* monoclinic InSb₃STe₅ (space group Cm), 2D sheet, number of layers: 1: rVV10 hole effective mass (harmonic mean over directions) 0.435 m_e
* monoclinic Sr₂WO₅ (space group C2): DFT (PBEsol) (remark: doubtful) hole effective mass (harmonic mean over directions) 3.036 m_e
* rhombohedral Na₂LiWO₃F₃ (space group R3): DFT-LDA (remark: doubtful) hole effective mass (harmonic mean over directions) 5.127 m_e
* Ag4B4TeSSe6 (space group P1): TPSS (remark: doubtful) hole effective mass (harmonic mean over directions) 0.363 m_e
* orthorhombic KPbF₂Br (space group Cmcm): DFT-LDA (remark: doubtful) hole effective mass (harmonic mean over directions) 1.568 m_e
* rhombohedral Ag₃AuIn₄O₈ (space group R3̄m): DFT (PBEsol) (remark: doubtful) hole effective mass (harmonic mean over directions) 0.731 m_e
* monoclinic Sr₂Cu₂In₂Se₅S (space group Cm): r2SCAN meta-GGA (remark: doubtful) hole effective mass (harmonic mean over directions) 0.617 m_e
* Zr2TiS6 (space group C2/m): vdW-DF-cx hole effective mass (harmonic mean over directions) 0.600 m_e